| formula | symmetry | system | theory | remark | result |
|---|---|---|---|---|---|
| rhombohedral Sn₂Te₃ | R3̄m | - | rev-vdW-DF2 | - | volume 32 Å³ per atom |
| monoclinic W₂Si₃O₁₂ | C2/c | window: 770 1250 | r²SCAN | - | strongest Raman line between 770 and 1250 cm⁻¹ 888 cm⁻¹; scattering efficiency of the strongest Raman line between 770 and 1250 cm⁻¹ 181.3 10⁻⁹ per cm and steradian; scattering efficiency of all the Raman lines between 770 and 1250 cm⁻¹, longitudinal ones aside 489.2 10⁻⁹ per cm and steradian; share of the strongest Raman line between 770 and 1250 cm⁻¹ in the spectrum's area 22 %; highest vibration at Γ, without the longitudinal shift 1178 cm⁻¹ |
| InSiSe3 | R-3 | carriers: electrons | a thermal average over PBEsol's bands (fitted to HSE06's) | - | electrons' conductivity mass on HSE06's bands 0.163 mₑ |
| cubic Au₃Ge₅P₆ | I4̄3m | temperature: 900, bands: hse06, carriers: electrons, doping: 19 | phonons at Γ and the response to a field (r²SCAN+rVV10) | - | static permittivity, as AMSET was given it 23.3; polar phonon's effective energy 11 meV |
| hexagonal TcVSi | P6̄2m | - | r²SCAN | - | magnetic moment 0.0 μB per atom |
| tetragonal NiBiO₄ | I4₁md | - | r²SCAN+U | - | formation energy -0.9 eV per atom |
| monoclinic AlBe₂F₇ | C2 | temperature: 300, grain: 20 | Boltzmann equation in r²SCAN | - | mean lattice thermal conductivity at 300 K by the Boltzmann equation in r2SCAN 8.47 W/(m K); lattice thermal conductivity in its worst direction at 300 K by the Boltzmann equation in r2SCAN 6.81 W/(m K); ratio of the best direction's lattice thermal conductivity to the worst's at 300 K by the Boltzmann equation in r2SCAN 1.58; mean width of the phonons, as a share of their frequency, at 300 K by the Boltzmann equation in r2SCAN 1.39 %; share of the lattice thermal conductivity that is tunnelling between modes at 300 K by the Boltzmann equation in r2SCAN 4.00 %; mean lattice thermal conductivity in r2SCAN at 300 K in grains of 20 nm 4 W/(m K) |
| Ba2MgTeO6 | Fm-3m | - | HSE06 | - | calculated least direct gap 4.10 eV; calculated band gap with spin-orbit coupling 4.10 eV; density 6.48 g/cm³; energy above competing phases -63 meV/atom |
| LiSc2Zn4Al | P4/mmm | - | r²SCAN | - | phonon-limited resistivity at 300 K along the best direction in r2SCAN 13.03 μΩ cm; ratio of the highest to the lowest resistivity by direction in r2SCAN 1.20; phonon-limited resistivity at 77 K by Ziman's formula in r2SCAN 2.45 μΩ cm; rise of the phonon-limited resistivity with temperature at 300 K in r2SCAN 0.363 % per K; Drude lifetime of the electrons at 300 K in r2SCAN 12.7 fs; plasma energy in r2SCAN 5.13 eV |
| orthorhombic Pd₃NiO₄ | Pmna | - | r²SCAN+U | - | formation energy -0.8 eV per atom |
| cubic K₂CsP | Fm3̄m | - | HSE06 | - | hole mass in HSE06, in the lightest direction 1.27 mₑ; hole mass in HSE06, in the heaviest direction 1.27 mₑ; least vertical distance from the holes' band to the next, near its edge, in HSE06 0.00 eV; assured density-of-states mass of the holes in HSE06 7.34 mₑ |
| rhombohedral MoSiP₄ | R3m | - | r²SCAN | - | density 4.09 g/cm³; energy above competing phases 138 meV/atom; cohesive energy 4.20 eV/atom |
| hexagonal RuS(101̄2) | P6₃/mmc | - | r²SCAN | perhaps lowered by a distortion | surface energy 0.7 J/m² |
| trigonal V₅K₃O₁₄ | P31m | - | r²SCAN | - | shear modulus 21 GPa; Young's modulus 54 GPa |
| Ta5Fe6GeSb4 | R3m | - | r²SCAN+DMFT at 600 K with a fixed double counting | - | resistivity's change with a tenth of the assumed scattering rate 3 %; paramagnet's electronic thermal conductivity at 600 K by DMFT 0.2 W/(m K) |
| monoclinic MoB | P2₁/m | spin-orbit: if heavy | r²SCAN | - | logarithmic mean energy of the phonons that couple in r2SCAN, with any correction for spin-orbit coupling 27.0 meV; London penetration depth without defects in r2SCAN, with any correction for spin-orbit coupling 49 nm; coherence length without defects 24 nm; spread of the superconducting gap over the Fermi surface in r2SCAN, with any correction for spin-orbit coupling 32 %; product of λ and the phonons' mean square energy in r2SCAN, with any correction for spin-orbit coupling 1122 meV² |
| trigonal CeLi₂P₂ | P3̄m1 | - | r²SCAN+rVV10 | - | bulk modulus 59 GPa |
| hexagonal InCu₃ | P6₃/mmc | - | LDA | - | bulk modulus 145 GPa |
| tetragonal VTi₄C₄ | I4/m | - | r²SCAN | - | calculated band gap 0.0 eV |
| Ca2Cu3Zn8Al6 | Cmcm | - | r²SCAN | - | shear modulus 64 GPa; Young's modulus 154 GPa |
| monoclinic AlGaInKS₄ | C2/c | - | HSEsol | - | formation energy -1.0 eV per atom |
| NaSbSeS | Cc | (010) surface | r²SCAN+rVV10 | - | surface energy 0.3 J/m² |
| orthorhombic BiGa₄Sb₃(010) | Pmn2₁ | - | r²SCAN | - | surface energy 0.4 J/m² |
| tetragonal SnGaCuTe₄ | I4̄ | temperature: 300 | r²SCAN | - | lattice thermal conductivity along c at 300 K by the Boltzmann equation in r2SCAN 4.35 W/(m K) |